| Formula | Symmetry | Case | Method | Remark | Result |
|---|---|---|---|---|---|
| SrP | Fm-3m | - | DFT-r2SCAN | - | enthalpy of formation -0.78 eV/atom |
| BaSiV2O8 | P-3m1 | - | DFT-r2SCAN | - | bulk modulus B 88 GPa |
| Na$_2$MnSnSe$_4$ | I-4 | +2.4% [001] uniaxial strain, lateral dimensions fixed | DFT-r2SCAN | - | net spin moment 0.00 μB/atom |
| TiTaV$_2$O$_6$ | R3 | - | BEEF-vdW | - | electronic DOS in a window of about ±0.2 eV centered on the Fermi energy 0.702 states/eV per atom; DOS spin polarization near E$_F$ 10.31 %; maximum spin magnetic moment on a single atom 2.218 Bohr magnetons |
| MoIr$_3$ | I4/mmm | - | SevenNet-0 (machine-learned potential) | - | Voigt–Reuss–Hill shear modulus 88.86 GPa; VRH-averaged elastic modulus E 243.7 GPa; elastic constant C$_{11}$ 384.8 GPa; elastic constant C$_{12}$ 287.3 GPa; elastic constant C$_{13}$ 281.2 GPa; elastic constant C$_{33}$ 368.7 GPa |
| Si13C | Imm2 | at 5 GPa | DFT-HSE06 | - | calculated band-gap energy 0.30 eV |
| NaPbCoH$_6$ | F-43m | - | vdW-DF-C09 | - | enthalpy of formation -0.12 eV/atom |
| V$_7$Rh | Im-3m | - | PET-OMAD-S (machine-learned potential) | - | enthalpy of formation -0.18 eV/atom |
| AgCu | P4/mmm | - | EAM (force field) | doubtful: it relaxed to a cell whose proportions differ from the given one's by over 8%; without LO-TO splitting | highest phonon wavenumber at q = 0 (without LO–TO splitting) 209 cm-1 |
| C$_6$H$_4$ClAs$_3$ | P-1 | - | r2SCAN+D3(BJ) | - | V/N 14.8 Å³ per atom |
| CsY5S8 | C2/m | - | MS-B86bl | - | calculated band-gap energy 2.58 eV |
| Pd$_2$AuBi$_4$ | R-3m | under 3 GPa pressure | mBEEF | - | electronic DOS in a window of about ±0.2 eV centered on the Fermi energy 0.367 states/eV per atom |
| ZnHfO$_3$ | Amm2 | - | GW (G₀W₀@HSE06) | - | calculated band-gap energy 4.70 eV |
| Ca2Co2CuO5 | Amm2 | - | DFT-r2SCAN | - | electronic DOS in a window of about ±0.2 eV centered on the Fermi energy 0.241 states/eV per atom; DOS spin polarization near E$_F$ -48.58 %; maximum spin magnetic moment on a single atom 2.332 Bohr magnetons |
| In2BAl5N8 | Cm | - | DFT-PBEsol | doubtful | orientationally averaged effective hole mass (harmonic average) 1.096 m_0 |
| V$_3$Se$_2$Te$_4$ | P3m1 | ferromagnetically ordered | r2SCAN+D3(BJ) | - | a-axis length 3.513 Å; c-axis length 20.68 Å; ρ 6.168 g cm⁻³; ⟨d$_{NN}$⟩ 2.637 Å |